Task: estimate the PET-MAD-S 1.6 (machine-learned potential) result for La$_7$Bi$_3$N$_2$ (space group Cmmm, orthorhombic) (remark: without LO-TO splitting).
Answer: highest-frequency Γ mode without LO–TO splitting 323 cm⁻¹

Task: estimate the PET-OMAD-S (machine-learned potential) result for Ag$_3$ZnIn$_3$ (space group P6$_3$/mmc, hexagonal) (remark: without LO-TO splitting).
Answer: highest-frequency Γ mode without LO–TO splitting 182 cm⁻¹